Computed values

## CdSb-type zinc monoarsenide
r²SCAN+rVV10 results
net magnetic moment μ: 0.00 μB/atom

## Hf1 O6 Ti2 (#60)
r²SCAN results
net magnetic moment μ: 0.00 μB/atom

## Pt5 Sb1 Se3 (#2)
r²SCAN results
net magnetic moment μ: 0.00 μB/atom

## pyrochlore Y2Pt2O7
HSE06 results
net magnetic moment μ: 0.00 μB/atom

## F3 H2 P1 (#44)
r²SCAN+rVV10 results
net magnetic moment μ: 0.00 μB/atom

## Al3 Cu1 Rb2 Te6 (#15)
r²SCANh results
net magnetic moment μ: 0.00 μB/atom

## Ca1 Mg1 O4 (#14)
r²SCAN+rVV10 results
net magnetic moment μ: 0.00 μB/atom

## Zn5Si3P6Te2 (I-43m)
r²SCANh results
net magnetic moment μ: 0.00 μB/atom